DFT results

When tetragonal Ga2La5Si2O4Cl2 (P-4m2) is calculated with r2SCAN+rVV10, the mass per unit volume is 5.53 g/cm³, the signed distance to the hull of all other phases (positive above) is 80 meV atom⁻¹, the atomisation energy per atom is 5.87 eV/atom and the electronic DOS g(EF) is 0.22 per eV per atom.
When triclinic In41CuNi18Na (P1) is calculated with r2SCAN, the mass per unit volume is 8.28 g/cm³, the signed distance to the hull of all other phases (positive above) is 40 meV atom⁻¹, the atomisation energy per atom is 3.22 eV/atom and the electronic DOS g(EF) is 0.24 per eV per atom.
When parkerite (Bi2Ni3S2) is calculated with r2SCAN+rVV10, the mass per unit volume is 8.66 g/cm³, the signed distance to the hull of all other phases (positive above) is -19 meV atom⁻¹, the atomisation energy per atom is 4.05 eV/atom and the electronic DOS g(EF) is 0.29 per eV per atom. As measured, Bi2Ni3S2 (parkerite, Pmc21) has a density of 8.4 g/cm³.
When Li3InV2O8 (R3) is calculated with r2SCAN, the mass per unit volume is 3.35 g/cm³ and the atomisation energy per atom is 5.20 eV/atom.